CaYS2 in C2/m; PET-OMat-S (machine-learned potential); average volume per atom: 22 A^3/atom
CrRh5 in P-62m; MACE-MPA-0 (machine-learned potential); average volume per atom: 14 A^3/atom
Ca3Ni2Ga4 in C2/m; DFT-PBEsol; average volume per atom: 20 A^3/atom
Zr6FeAs2 in P-62m; r²SCAN+rVV10; average volume per atom: 19 A^3/atom